First-principles data

Crystal  Symmetry  System  Theory  Remark  Result
α-cristobalite SiO2(101) with 4.9 Q³ silanols/nm²  -  C atom (in C4H11HfO2; bonded to 3 H and C; one of 2 alike) of the adsorbed product of the step O-Hf(OEt)3* → O-HfH(OEt)2* + MeCH=O (earlier: Hf(OEt)4 monomer binds at O-H and loses OEt as EtOH), adsorbed at an areal density of 0.61/nm²  HSE06 ΔSCF on r²SCAN+rVV10 geometries  not checked against measurements; the product may have lower forms  core-level C 1s binding-energy shift (relative to C bonded to 3 H and C in gaseous Hf(OEt)4) -0.08 eV
Ru(0001), with a quarter layer of O in hcp hollows (2×2)  -  C atom (in C8H20N2Si; bonded to 2 H, N and C; C-N 1.50 Å, C-C 1.52 Å; one of 2 alike) of reacted SiH2(NEt2)2 (split into C8H20N2Si (on O and Ru) and 2 × H (on Ru)), coverage 0.57 per nm²  r²SCAN ΔSCF on r²SCAN+rVV10 geometries  not checked against measurements; other products may be lower  core-level C 1s binding-energy shift (relative to C bonded to 2 H, N and C in gaseous SiH2(NEt2)2, after adding the adsorbate-free surface's work function) -0.55 eV; initial-state part of the C 1s shift (relative to C bonded to 2 H, N and C in gaseous SiH2(NEt2)2, after adding the adsorbate-free surface's work function) 1.41 eV; final-state (screening) part of the C 1s shift (relative to C bonded to 2 H, N and C in gaseous SiH2(NEt2)2, after adding the adsorbate-free surface's work function) -1.96 eV
bare (101) surface of anatase TiO2  -  C atom (in C8H24N4Ta; bonded to 3 H and N; C-N 1.45 Å; one of 2 alike) of the adsorbed product of the step Ta(NMe2)5 → Ta(NMe2)4* + NMe2*, adsorbed at an areal density of 0.86/nm²  HSE06 ΔSCF on r²SCAN+rVV10 geometries  not checked against measurements; the product may have lower forms  carbon 1s core-level binding-energy shift relative to C bonded to 3 H and N in gaseous Ta[N(CH3)2]5 0.86 eV
clean (001)-oriented monoclinic HfO2 surface  -  C atom (in C5H7O2; bonded to 3 H and C; one of 2 alike) of reacted acetylacetone (enol) (split into C5H7O2 (on Hf) and H (on O)), adsorbed at an areal density of 0.95/nm²  PBEsol ΔSCF on r²SCAN+rVV10 geometries  not checked against measurements; the surface is metastable, as it has a lower form; other products may be lower  carbon 1s core-level shift relative to C bonded to 3 H and C in acetylacetone vapour, averaged over 2 such atoms -0.13 eV
amorphous InGaZnO4 with a surface OH density of 6.9 nm⁻²  -  C atom (in C5H14NOSn; bonded to 3 H and N; one of 2 alike) of the adsorbed product of the step O-Sn(iPr)(NMe2)2* + H2O → O-Sn(iPr)(NMe2)(OH)* + HNMe2 (earlier: Sn(iPr)(NMe2)3 binds at O-H and loses NMe2 as HNMe2), adsorbed at an areal density of 0.86/nm²  r²SCAN ΔSCF on r²SCAN+rVV10 geometries  not checked against measurements; one small patch, and a learned potential made the glass; the surface is metastable, as it has a lower form; the product may have lower forms  core-level C 1s binding-energy shift (relative to C bonded to 3 H and N in gaseous Sn(iPr)(NMe2)3) -0.36 eV; initial-state part of the C 1s shift (relative to C bonded to 3 H and N in gaseous Sn(iPr)(NMe2)3) 0.47 eV; final-state (screening) part of the C 1s shift (relative to C bonded to 3 H and N in gaseous Sn(iPr)(NMe2)3) -0.83 eV
clean GaN(10-10) surface  -  C atom (in CHO2; bonded to H and 2 O) of reacted HCOOH (split into CHO2 (on Ga) and H (on N)), adsorbed at an areal density of 1.01/nm²  HSE06 ΔSCF on r²SCAN+rVV10 geometries  not checked against measurements; other products may be lower; less sure, as electrons probably drifted into a level that the hole pulls down  shift in carbon 1s binding energy from that of carbon bonded to H and 2 O in HCOOH vapour -1.98 eV
bare (0001)-oriented cobalt surface  -  C atom (bonded to 3 H and C; one of 3 alike) of intact adsorbed tBuCOOH, adsorbed at an areal density of 1.19/nm²  r²SCAN ΔSCF on r²SCAN+rVV10 geometries  not checked against measurements; the hole is probably overscreened in this small cell; a charge-transfer final state, so the main line may lie higher  core-level C 1s binding-energy shift (relative to C bonded to 3 H and C in gaseous tBuCOOH, a mean over 3 such atoms, after adding the adsorbate-free surface's work function) 0.39 eV; final-state (screening) part of the C 1s shift (relative to C bonded to 3 H and C in gaseous tBuCOOH, a mean over 3 such atoms, after adding the adsorbate-free surface's work function) -1.00 eV
4H-SiC  P63mc  As on Si's site next to B on Si's site, 4H polytype, charge 0, on the Si site with 4 C at 1.88 to 1.89 Å and the Si site with 4 C at 1.89 to 1.90 Å, atom: C with 1 B at 1.77 Å, 2 Si at 1.90 to 1.91 Å and 1 As at 1.93 Å, 1.8 Å from the defect  r²SCAN ΔSCF  such values missed their lab check  C 1s core-level shift relative to the same site in the perfect crystal 0.56 eV; C 1s BE shift referenced to the mean over C sites in the pristine host 0.58 eV; C 1s BE shift due to initial-state effects, relative to the same lattice site in the pristine bulk 0.73 eV; screening contribution to the C 1s binding-energy shift with respect to the corresponding site in the pristine crystal -0.17 eV